Relaxed structures from a DFT study of a Ga vacancy near the interface of SiO2 on GaN(1-100)

They can include metastable forms and reference structures, such as a clean host or a free molecule. Learned potentials proposed many of the starting structures, and made any amorphous part.

A periodic cell (Ga79H4N80O70Si35, charge +2, net moment 1 μB), relaxed in r2SCAN:
268
Lattice="12.7344 0 0 0 10.3688 0 -0.7418 0.9081 25.2844" pbc="T T T"
N 10.915 4.965 0.417
Ga 1.54 2.841 0.496
N 1.547 10.034 0.53
N 1.4 4.751 0.627
N 4.576 4.879 0.635
Ga 10.95 7.843 0.603
Ga 1.449 8.015 0.562
Ga 7.716 7.999 0.631
N 7.728 4.651 0.744
N 10.904 9.854 0.671
N 11.277 2.256 0.75
Ga 4.612 2.946 0.821
Ga 4.575 8.091 0.784
N 4.686 10.057 0.782
N 7.729 10.011 0.898
Ga 7.753 2.816 1.184
N 12.387 2.162 1.383
Ga 12.466 5.436 1.431
Ga 9.39 5.403 1.51
Ga 12.625 10.389 1.465
N 2.964 2.251 1.647
Ga 2.976 5.503 1.59
N 9.327 7.394 1.62
N 12.588 7.42 1.558
Ga 3.039 0.297 1.663
Ga 6.169 5.47 1.663
N 2.948 7.442 1.656
N 6.174 7.408 1.677
Ga 9.37 10.224 1.747
Ga 6.167 0.282 1.853
N 6.095 2.218 1.87
N 12.497 4.804 3.311
N 12.534 9.997 3.348
Ga 12.447 2.881 3.412
N 2.956 4.826 3.416
N 9.333 4.806 3.399
Ga 12.536 7.998 3.414
Ga 2.929 2.878 3.485
Ga 9.262 2.878 3.542
N 6.131 4.818 3.494
Ga 9.336 7.931 3.501
Ga 2.942 8.04 3.494
Ga 6.151 8.014 3.53
N 2.967 10.001 3.464
N 9.346 9.936 3.568
N 6.144 9.962 3.608
Ga 6.087 2.877 3.653
N 1.294 2.22 4.309
N 10.886 2.195 4.311
Ga 1.347 5.444 4.335
Ga 10.942 5.427 4.345
Ga 10.967 0.237 4.385
Ga 1.363 0.263 4.365
Ga 7.737 5.435 4.406
Ga 4.526 5.461 4.411
N 1.353 7.395 4.394
N 4.532 7.404 4.414
N 7.748 7.375 4.429
N 10.962 7.377 4.375
Ga 7.739 0.239 4.486
Ga 4.525 0.257 4.466
N 4.478 2.212 4.453
N 7.72 2.195 4.467
Ga 1.334 2.848 6.203
Ga 10.905 2.843 6.229
N 1.346 4.799 6.168
N 4.54 4.803 6.231
N 7.746 4.794 6.23
N 10.921 4.79 6.176
Ga 10.95 8.017 6.243
N 1.356 9.985 6.187
N 10.944 9.977 6.201
Ga 7.737 2.849 6.313
Ga 4.517 2.853 6.287
Ga 1.361 8.026 6.251
Ga 4.532 8.025 6.276
Ga 7.742 8.015 6.285
N 4.53 9.976 6.265
N 7.745 9.966 6.282
N 2.911 2.2 7.127
N 12.488 2.196 7.114
Ga 2.932 5.439 7.145
Ga 12.505 5.432 7.149
N 9.36 7.38 7.149
N 6.13 2.2 7.159
N 9.34 2.195 7.166
Ga 6.143 5.434 7.167
Ga 9.343 5.43 7.163
N -0.209 7.384 7.19
N 2.937 7.39 7.191
N 6.132 7.383 7.167
Ga 2.931 10.614 7.17
Ga 6.129 10.61 7.18
Ga 9.352 10.607 7.168
Ga 12.52 10.609 7.16
Ga -0.245 2.836 8.976
Ga 2.934 2.837 8.973
Ga 6.143 2.842 9.009
Ga 9.329 2.836 9.033
N -0.238 4.791 8.974
N 2.936 4.793 8.961
N 6.155 4.792 8.99
N 9.34 4.784 8.988
Ga 6.126 8.015 9.024
Ga 9.361 8.016 9.001
N -0.218 9.966 8.976
N 2.938 9.97 8.983
N 6.128 9.964 8.984
N 9.343 9.971 8.983
Ga -0.191 8.016 9.066
Ga 2.94 8.024 9.068
N 1.343 2.174 9.848
N 4.54 2.182 9.858
N 7.725 2.209 9.944
N 10.919 2.198 9.931
Ga 4.54 5.438 9.886
Ga 7.755 5.404 9.948
Ga 1.353 5.453 9.913
N 7.754 7.356 9.856
N 10.943 7.365 9.948
Ga 1.363 10.578 9.945
Ga 4.531 10.59 9.919
Ga 7.724 10.621 9.883
Ga 10.935 10.607 9.918
Ga 10.916 5.411 9.959
N 4.533 7.387 9.979
N 1.385 7.397 10.074
Ga 1.356 2.863 11.641
Ga 4.535 2.838 11.673
N 1.344 4.825 11.712
N 4.547 4.795 11.679
Ga 7.764 8.027 11.654
N 10.937 9.948 11.723
N 4.516 9.951 11.728
N 7.71 9.973 11.671
Ga 7.698 2.829 11.826
Ga 10.928 2.846 11.785
N 7.776 4.771 11.799
N 10.893 4.792 11.8
Ga 10.949 7.999 11.785
N 1.369 9.927 11.758
Ga 4.559 8.017 11.86
Ga 1.401 8.009 12.036
N 2.931 2.216 12.514
N -0.183 2.14 12.614
N 9.324 2.142 12.64
N 6.239 7.325 12.608
Ga 9.313 10.577 12.6
N 6.076 2.13 12.721
Ga 2.967 5.405 12.661
Ga 6.132 5.37 12.663
N 9.312 7.417 12.652
Ga -0.216 10.542 12.704
Ga 6.121 10.538 12.672
Ga 2.945 10.607 12.728
Ga -0.227 5.367 12.758
Ga 9.332 5.437 12.826
N -0.254 7.319 12.915
N 3.085 7.359 13.112
H 9.356 2.413 13.626
Si 2.876 2.85 14.165
O 2.866 4.438 14.157
O 5.981 4.393 14.185
O 6.08 9.527 14.189
O 9.15 9.77 14.193
H 2.868 10.26 14.2
Si 0.017 2.757 14.251
Si 5.745 2.822 14.339
O -0.195 4.341 14.254
Si 6.362 7.956 14.262
Si 9.209 8.175 14.267
O -0.234 9.612 14.277
Si 12.143 8.072 14.532
O 9.476 5.052 14.601
O 1.488 2.281 14.776
O 4.256 2.336 14.815
O 5.202 7.059 14.943
Si 3.625 7.466 14.905
O 7.82 7.589 14.893
O 10.597 7.75 14.952
O 11.614 1.945 15.063
O 6.656 2.13 15.445
O 3.685 8.906 15.69
O 0.164 7.377 15.771
O 2.853 6.43 15.868
Si 9.352 4.737 16.178
O 7.899 4.125 16.487
Si 11.37 2.335 16.613
O 10.403 3.598 16.643
Si 7.275 2.695 16.823
O 8.263 1.481 17.155
O 0.062 2.744 17.242
O 9.547 5.912 17.277
Si 3.899 9.164 17.295
Si 0.101 7.575 17.394
O 10.794 1.084 17.456
Si 2.793 6.41 17.503
O 0.395 9.156 17.597
O 2.799 10.297 17.665
O 1.251 6.58 17.958
O 3.626 7.715 17.984
O 5.298 9.62 18.007
O 6.322 2.957 18.086
Si 9.369 1.099 18.225
O 3.441 5.102 18.195
O 11.489 7.256 18.209
Si 1.434 10.001 18.486
Si 10.116 6.531 18.653
Si 0.441 2.528 18.796
O 9.064 10.037 18.837
O 0.808 0.985 19.062
O 1.645 3.486 19.149
O 4.145 2.76 19.346
Si 3.124 4 19.348
O 8.997 7.528 19.255
O 9.392 2.249 19.377
Si 5.731 2.536 19.515
Si 5.647 9.831 19.602
O 11.943 2.982 19.722
O 1.824 9.035 19.704
O 6.053 1.003 19.855
O 10.417 5.544 19.937
Si 8.58 8.934 19.893
O 6.962 8.984 20.073
Si 10.621 2.412 20.421
O 4.335 9.518 20.532
O 6.343 3.397 20.762
O 3.211 4.598 20.846
O 3.319 7.166 20.816
Si 2.94 8.72 20.799
O 10.98 0.924 20.923
O 8.173 5.259 21.239
O 5.517 5.833 21.302
O 9.415 9.194 21.293
Si 9.785 5.055 21.35
Si 3.903 5.866 21.514
O 10.147 3.472 21.556
Si 6.684 4.739 21.579
O 12.062 8.972 21.789
Si 10.762 9.957 21.788
O 2.114 9.01 22.162
O 10.371 5.795 22.71
Si 0.63 9.216 22.753
O 3.47 5.837 23.099
O 0.455 10.821 23.055
O 6.665 4.565 23.224
O 10.694 10.604 23.303
O 2.773 0.947 23.782
O 8.377 0.886 23.85
O 5.619 0.993 23.901
O 8.249 6.566 23.925
Si 9.869 6.535 24.072
O 0.537 8.375 24.14
Si 1.216 1.272 24.168
O 0.871 2.837 24.249
O 5.658 6.785 24.164
O 10.323 8.078 24.208
Si 6.908 5.783 24.256
Si 4.056 6.647 24.348
Si 9.903 1.073 24.359
H 7.053 8.808 24.399
Si 4.138 1.409 24.482
O 3.528 8.142 24.504
Si 7.034 1.35 24.619
O 4.143 3.004 24.558
O 10.596 2.608 24.742
O 7.44 2.859 24.984
H 0.661 6.039 24.957

A periodic cell (Ga79H4N80O70Si35, charge +3), relaxed in r2SCAN:
268
Lattice="12.7344 0 0 0 10.3688 0 -0.7418 0.9081 25.2844" pbc="T T T"
Ga 1.763 3.018 0.251
N 10.863 4.874 0.48
Ga 1.421 8.04 0.533
N 1.554 10.072 0.457
N 1.408 4.829 0.562
N 4.562 4.902 0.616
Ga 10.926 7.683 0.613
Ga 7.714 7.991 0.627
Ga 7.303 2.866 0.651
N 7.658 4.683 0.67
N 10.808 9.587 0.661
N 4.684 10.09 0.745
Ga 4.554 2.968 0.842
Ga 4.557 8.131 0.759
N 7.734 10.014 0.861
Ga 12.491 0.075 1.13
N 10.928 2.538 1.34
Ga 12.444 5.392 1.439
Ga 9.331 5.342 1.53
Ga 3.001 0.31 1.613
N 2.903 2.291 1.603
Ga 2.974 5.58 1.58
N 9.272 7.301 1.645
N 12.603 7.354 1.558
N 2.935 7.501 1.646
N 9.929 2.166 1.673
Ga 6.141 5.518 1.657
N 6.151 7.444 1.66
Ga 9.375 10.123 1.717
Ga 6.177 0.279 1.819
N 6.067 2.228 1.857
N 12.522 10.106 3.194
N 12.504 4.822 3.348
Ga 12.538 8.071 3.349
N 9.323 4.813 3.435
N 2.954 4.87 3.394
N 2.973 10.054 3.428
Ga 2.943 2.927 3.471
N 6.134 4.853 3.476
Ga 9.328 7.934 3.502
Ga 6.145 8.045 3.522
Ga 2.944 8.092 3.483
Ga 6.128 2.918 3.624
N 9.347 9.946 3.553
N 6.15 9.995 3.585
Ga 9.32 2.983 3.846
Ga 12.505 3.007 3.808
Ga 1.345 0.276 4.31
Ga 1.374 5.521 4.348
Ga 10.989 0.229 4.355
Ga 4.529 0.296 4.444
N 1.366 2.24 4.369
N 10.928 2.204 4.442
N 4.505 2.256 4.418
Ga 4.529 5.495 4.408
Ga 7.716 5.478 4.423
Ga 10.94 5.499 4.369
N 4.527 7.437 4.403
N 7.735 7.405 4.434
N 10.977 7.428 4.362
N 1.343 7.462 4.378
Ga 7.751 0.238 4.475
N 7.74 2.206 4.452
N 1.357 4.829 6.168
N 4.546 4.83 6.221
N 7.748 4.808 6.232
N 10.929 4.813 6.187
N 1.357 10.018 6.153
N 4.536 10.004 6.241
N 10.959 10 6.188
Ga 1.387 2.879 6.284
Ga 4.535 2.879 6.275
Ga 7.727 2.863 6.345
Ga 7.743 8.04 6.296
Ga 10.959 8.046 6.25
Ga 1.363 8.062 6.251
Ga 4.536 8.053 6.274
N 7.75 9.991 6.275
Ga 10.925 2.865 6.357
N 2.954 2.216 7.147
N 9.365 7.401 7.145
Ga 2.939 0.259 7.161
N -0.207 2.217 7.157
N 6.13 2.215 7.161
N 9.332 2.209 7.194
Ga 2.947 5.47 7.157
Ga 6.144 5.457 7.178
Ga 9.343 5.454 7.181
Ga 12.517 5.463 7.168
N -0.201 7.409 7.19
N 2.941 7.418 7.184
N 6.132 7.404 7.165
Ga -0.2 10.623 7.164
Ga 6.131 10.624 7.18
Ga 9.361 10.616 7.172
Ga -0.224 2.852 9.023
Ga 2.96 2.852 9
Ga 6.149 2.854 9.024
N -0.227 4.806 8.981
N 2.947 4.808 8.963
N 6.161 4.804 8.99
N 9.347 4.796 8.994
Ga 6.131 8.029 9.033
Ga 9.37 8.028 9.012
N -0.207 9.98 8.976
N 2.946 9.984 8.973
N 6.135 9.978 8.98
N 9.354 9.983 8.982
Ga 9.329 2.849 9.071
Ga -0.181 8.031 9.079
Ga 2.947 8.04 9.075
N 1.368 2.183 9.863
N 4.557 2.19 9.874
N 10.929 2.206 9.943
Ga 1.364 5.467 9.927
Ga 4.549 5.45 9.899
N 7.76 7.367 9.856
Ga 4.539 10.599 9.927
Ga 7.731 10.629 9.891
Ga 10.946 10.614 9.93
N 7.727 2.217 9.957
Ga 7.759 5.416 9.96
Ga 10.925 5.423 9.973
N 4.539 7.398 9.98
N 10.951 7.376 9.951
Ga 1.375 10.586 9.956
N 1.394 7.408 10.077
Ga 4.55 2.842 11.694
Ga 1.374 2.867 11.66
N 1.353 4.828 11.718
N 4.557 4.799 11.685
Ga 7.772 8.033 11.662
N 4.525 9.956 11.73
N 7.72 9.978 11.675
N 10.948 9.95 11.73
Ga 7.703 2.834 11.846
Ga 10.939 2.849 11.806
N 7.78 4.775 11.799
N 10.902 4.794 11.804
Ga 10.959 8.001 11.798
N 1.381 9.929 11.764
Ga 4.566 8.023 11.872
Ga 1.41 8.012 12.054
N 2.946 2.218 12.528
N -0.166 2.138 12.615
N 6.246 7.329 12.61
Ga 9.323 10.58 12.61
N 6.087 2.132 12.739
N 9.333 2.144 12.651
Ga 2.976 5.409 12.667
Ga 6.141 5.376 12.676
N 9.319 7.416 12.655
Ga -0.205 10.539 12.721
Ga 6.13 10.541 12.684
Ga 2.956 10.61 12.74
Ga -0.219 5.363 12.772
Ga 9.337 5.437 12.828
N -0.245 7.312 12.921
N 3.092 7.358 13.116
H 9.363 2.418 13.637
Si 2.886 2.855 14.179
O 2.869 4.442 14.159
O 5.995 4.395 14.194
O 6.085 9.526 14.195
O 9.158 9.768 14.199
H 2.884 10.255 14.211
Si 0.029 2.745 14.259
O -0.205 4.325 14.261
Si 6.369 7.954 14.268
Si 9.215 8.173 14.274
O -0.213 9.594 14.284
Si 5.754 2.826 14.36
Si 12.152 8.057 14.547
O 9.459 5.001 14.587
O 1.501 2.283 14.788
O 4.264 2.345 14.83
O 5.21 7.049 14.94
Si 3.631 7.451 14.913
O 7.826 7.585 14.895
O 11.648 1.886 15.047
O 10.601 7.74 14.953
O 6.652 2.128 15.469
O 3.688 8.891 15.692
O 0.159 7.346 15.783
O 2.865 6.41 15.874
Si 9.357 4.67 16.162
O 7.893 4.108 16.518
Si 11.361 2.248 16.596
O 10.36 3.48 16.589
Si 7.275 2.673 16.855
O 8.236 1.433 17.169
O 9.643 5.827 17.25
O 0.023 2.696 17.264
Si 3.909 9.14 17.297
O 10.781 0.984 17.411
Si 0.104 7.54 17.41
Si 2.804 6.383 17.51
O 0.402 9.121 17.601
O 2.809 10.27 17.674
O 1.262 6.548 17.964
O 3.639 7.69 17.988
O 5.315 9.595 17.994
O 6.338 2.947 18.132
Si 9.366 1.013 18.198
O 3.446 5.072 18.209
O 11.503 7.221 18.249
Si 1.442 9.965 18.487
Si 10.136 6.457 18.644
Si 0.428 2.481 18.81
O 9.073 9.942 18.794
O 0.812 0.942 19.07
O 1.635 3.45 19.134
O 8.948 7.416 19.169
Si 3.114 3.96 19.348
O 9.412 2.148 19.361
O 4.143 2.724 19.365
Si 5.728 2.495 19.543
Si 5.673 9.789 19.587
O 1.835 9.002 19.706
O 11.944 2.896 19.772
Si 8.588 8.825 19.832
O 6.067 0.962 19.862
O 10.411 5.49 19.955
O 6.978 8.928 20.055
Si 10.61 2.31 20.435
O 4.367 9.468 20.518
O 6.315 3.338 20.825
O 3.3 7.131 20.814
Si 2.965 8.696 20.786
O 3.186 4.556 20.855
O 10.943 0.834 20.98
O 9.477 9.008 21.209
Si 9.768 4.963 21.348
O 8.158 5.208 21.251
O 5.499 5.798 21.283
O 10.098 3.379 21.543
Si 3.884 5.83 21.497
Si 6.664 4.709 21.581
O -0.572 8.899 21.698
Si 10.793 9.794 21.738
O 2.181 9.026 22.165
O 10.348 5.641 22.747
Si 0.674 9.209 22.709
O 0.482 10.825 22.994
O 3.469 5.816 23.099
O 6.635 4.642 23.253
O 10.695 10.238 23.299
O 2.819 1.066 23.73
O 8.491 11.218 23.811
O 5.666 0.966 23.858
O 8.278 6.636 23.919
Si 1.234 1.297 24.093
O 0.944 2.89 24.133
Si 9.891 6.414 24.093
O 5.629 6.906 24.1
O 0.577 8.39 24.113
Si 6.893 5.93 24.189
Si 4.034 6.684 24.315
O 10.492 7.886 24.255
Si 10.053 11.237 24.331
Si 4.202 1.429 24.448
H 7.103 8.828 24.397
Si 7.122 1.27 24.539
O 3.469 8.157 24.503
O 4.338 3.034 24.611
O 11.055 2.061 24.862
O 7.513 2.801 24.864
H 0.615 6.221 24.937

A periodic cell (Ga79H4N80O70Si35, charge +4, net moment 1 μB), relaxed in r2SCAN:
268
Lattice="12.7344 0 0 0 10.3688 0 -0.7418 0.9081 25.2844" pbc="T T T"
Ga 1.811 3.074 0.258
N 1.434 10.179 0.439
N 10.887 4.873 0.458
N 10.761 9.649 0.538
N 1.417 4.876 0.566
N 4.563 4.933 0.626
Ga 1.341 8.14 0.574
Ga 12.317 0.455 0.701
Ga 7.375 2.867 0.695
N 7.676 4.695 0.661
Ga 10.935 7.791 0.719
Ga 7.742 8.043 0.677
Ga 4.534 8.159 0.767
N 4.617 10.12 0.76
Ga 4.574 2.994 0.864
N 7.741 10.038 0.875
Ga 12.497 5.426 1.508
Ga 2.917 0.341 1.631
N 2.91 2.321 1.611
Ga 9.319 5.359 1.572
Ga 2.971 5.626 1.593
N 12.586 7.372 1.624
N 2.898 7.55 1.644
Ga 6.144 5.54 1.663
N 9.294 7.291 1.661
N 6.143 7.465 1.666
Ga 9.438 10.404 1.675
Ga 6.158 0.273 1.813
N 6.087 2.233 1.843
N 11.534 1.9 1.906
N 10.292 1.855 1.984
N 9.344 4.757 3.424
N 12.501 4.777 3.357
N 2.954 4.878 3.399
Ga 12.527 8.105 3.436
N 12.501 10.026 3.445
N 2.946 10.061 3.447
Ga 2.921 2.929 3.483
N 6.144 4.852 3.476
Ga 6.147 8.047 3.53
Ga 9.344 7.978 3.499
Ga 2.92 8.1 3.497
N 9.359 9.954 3.53
Ga 9.43 2.844 3.638
Ga 6.154 2.909 3.623
Ga 12.434 2.853 3.572
N 6.141 9.997 3.59
Ga 7.77 0.241 4.449
Ga 10.983 0.216 4.445
Ga 1.313 0.27 4.362
Ga 4.517 0.296 4.434
N 1.34 2.242 4.361
N 7.785 2.206 4.417
N 4.513 2.259 4.414
Ga 7.756 5.449 4.403
Ga 10.943 5.448 4.374
Ga 1.347 5.481 4.352
Ga 4.53 5.494 4.399
N 1.353 7.423 4.419
N 4.522 7.438 4.412
N 7.745 7.391 4.431
N 10.953 7.383 4.404
N 10.944 2.192 4.585
Ga 1.353 2.86 6.236
N 1.357 4.816 6.194
N 4.546 4.827 6.227
N 7.753 4.801 6.234
N 10.93 4.814 6.228
N 1.372 10.007 6.234
Ga 7.766 2.85 6.284
Ga 4.537 2.875 6.258
Ga 4.533 8.05 6.268
Ga 7.749 8.032 6.276
Ga 10.948 8.019 6.262
Ga 1.363 8.052 6.262
N 4.534 10.004 6.256
N 7.752 9.986 6.277
N 10.932 9.966 6.287
Ga 10.929 2.862 6.36
N 2.948 2.22 7.149
Ga 2.942 5.46 7.145
Ga 2.943 0.265 7.168
Ga 6.141 0.26 7.151
N -0.202 2.206 7.205
N 6.147 2.218 7.152
N 9.326 2.206 7.233
Ga 6.151 5.45 7.151
Ga 9.344 5.443 7.176
Ga 12.518 5.452 7.169
N -0.2 7.399 7.226
N 2.948 7.412 7.217
N 6.133 7.401 7.176
N 9.348 7.39 7.18
Ga -0.211 10.616 7.182
Ga 9.35 10.617 7.191
Ga -0.224 2.85 9.02
Ga 2.954 2.859 8.973
Ga 6.163 2.859 8.989
N -0.222 4.806 9.012
N 2.947 4.813 8.984
N 6.158 4.809 8.995
N 9.343 4.799 9.019
Ga 6.138 8.026 9.014
Ga 9.362 8.025 9.012
N -0.214 9.971 9.031
N 2.956 9.987 9.024
N 6.144 9.981 8.992
N 9.344 9.98 9.027
Ga 9.331 2.851 9.061
Ga -0.194 8.021 9.079
Ga 2.945 8.034 9.072
N 1.38 2.186 9.894
N 4.561 2.196 9.886
Ga 7.755 5.422 9.942
Ga 1.363 5.467 9.929
Ga 4.551 5.455 9.88
N 7.746 7.374 9.89
Ga 1.356 10.598 9.929
Ga 4.565 10.613 9.879
Ga 7.74 10.641 9.883
Ga 10.935 10.619 9.947
N 7.722 2.224 9.978
N 10.927 2.208 9.971
Ga 10.926 5.423 9.97
N 4.546 7.408 10.007
N 10.941 7.377 9.981
N 1.394 7.414 10.109
Ga 1.349 2.897 11.658
Ga 4.569 2.89 11.669
N 1.355 4.84 11.747
N 4.555 4.829 11.7
Ga 7.774 8.037 11.67
N 7.717 9.985 11.695
Ga 7.727 2.862 11.826
Ga 10.938 2.856 11.805
N 7.769 4.801 11.812
N 10.907 4.8 11.82
Ga 10.95 8 11.806
N 1.385 9.922 11.827
N 4.553 9.942 11.799
N 10.943 9.954 11.775
Ga 4.548 7.98 11.866
Ga 1.387 7.977 12.042
Ga 2.959 10.716 12.421
N 2.957 2.225 12.549
N -0.158 2.146 12.63
Ga 6.168 10.614 12.6
Ga 9.328 10.598 12.635
N 6.088 2.163 12.738
N 9.33 2.159 12.674
Ga 2.966 5.407 12.683
Ga 6.143 5.368 12.684
N 6.236 7.376 12.684
N 9.303 7.429 12.688
Ga -0.231 5.361 12.799
Ga 9.343 5.441 12.813
Ga -0.232 10.559 12.76
N -0.254 7.316 12.943
N 3.085 7.368 13.119
H 9.359 2.451 13.654
Si 2.895 2.853 14.217
O 2.91 4.431 14.181
O 5.961 4.403 14.221
O 9.047 9.778 14.22
Si 0.042 2.736 14.275
O -0.166 4.318 14.291
Si 6.384 7.871 14.336
Si 9.212 8.185 14.291
O -0.154 9.6 14.308
O 6.175 9.576 14.302
Si 5.748 2.828 14.362
O 9.469 4.997 14.56
Si 12.164 8.073 14.562
O 1.52 2.243 14.794
O 4.268 2.289 14.832
Si 3.56 7.496 14.899
O 11.68 1.847 15.046
O 5.16 7.129 15.032
O 7.832 7.59 14.972
O 10.603 7.81 14.969
H 6.545 10.089 15.047
O 6.643 2.062 15.441
O 3.587 9.002 15.569
O 2.789 6.455 15.842
O 0.136 7.345 15.801
Si 9.356 4.621 16.121
O 7.876 4.071 16.439
O 10.319 3.4 16.532
Si 11.354 2.199 16.593
Si 7.268 2.649 16.838
O 8.211 1.392 17.132
O 9.672 5.768 17.193
Si 3.817 9.214 17.219
O -0.016 2.677 17.294
O 10.762 0.922 17.368
Si 0.044 7.566 17.426
Si 2.744 6.422 17.49
O 0.316 9.153 17.601
O 2.703 10.312 17.607
O 3.603 7.745 17.877
O 5.24 9.679 17.879
O 1.217 6.593 17.978
O 6.316 2.957 18.085
Si 9.349 0.952 18.157
O 3.385 5.114 18.183
O 11.431 7.246 18.236
Si 1.376 9.977 18.486
Si 10.082 6.431 18.598
O 9.041 9.859 18.674
Si 0.389 2.481 18.85
O 8.818 7.337 19.029
O 0.78 0.945 19.116
O 1.591 3.467 19.138
O 9.39 2.071 19.325
O 4.12 2.789 19.329
Si 3.067 4.006 19.343
Si 5.7 2.532 19.512
Si 5.615 9.826 19.498
O 1.815 8.975 19.65
Si 8.518 8.754 19.71
O 6.029 0.987 19.789
O 11.891 2.852 19.809
O 10.37 5.486 19.911
O 6.911 8.928 19.919
O 4.31 9.514 20.422
Si 10.542 2.266 20.451
O 6.306 3.361 20.784
O 3.133 4.612 20.839
O 3.294 7.182 20.831
Si 2.925 8.735 20.772
O 9.467 8.877 21.042
O 10.823 0.804 21.057
O 8.115 5.254 21.212
Si 9.713 4.957 21.296
O 5.46 5.801 21.279
O 9.986 3.372 21.489
Si 3.85 5.864 21.515
Si 6.635 4.726 21.573
O -0.581 8.896 21.66
Si 10.722 9.688 21.677
O 2.132 9.117 22.128
O 10.341 5.639 22.68
Si 0.628 9.27 22.708
O 0.374 10.88 22.981
O 3.439 5.845 23.108
O 6.641 4.643 23.236
O 10.446 9.913 23.254
O 2.734 1.098 23.729
O 8.302 11.141 23.665
O 5.573 0.997 23.885
O 8.28 6.628 23.88
Si 9.866 6.343 24.041
Si 1.156 1.353 24.076
O 0.83 2.945 24.149
O 5.622 6.901 24.079
O 0.548 8.489 24.13
Si 9.873 11.115 24.131
Si 6.884 5.931 24.186
O 10.835 2.021 24.337
Si 4.027 6.705 24.328
H 7.1 8.795 24.448
Si 7.049 1.266 24.535
Si 4.112 1.463 24.468
O 10.569 7.716 24.468
O 3.473 8.184 24.5
O 4.223 3.069 24.594
O 7.523 2.785 24.865
H 0.613 6.284 24.951
